First-principles data

* OH-terminated α-quartz SiO2(0001) with 9.7 OH nm⁻² as geminal silanols, Ga atom (bonded to 3 C, and to O of the surface) of intact adsorbed GaMe3, coverage 0.70 per nm²: HSE06 ΔSCF on r2SCAN+rVV10 geometries (remark: not checked against measurements) Ga 2p3/2 XPS chemical shift vs. Ga bonded to 3 C in gas-phase TMGa -1.16 eV